NiPtAg2Au4 (space group P4/mmm) by DFT (PBEsol) -> density of states within about 0.4 eV of the Fermi level 0.508 states/eV per atom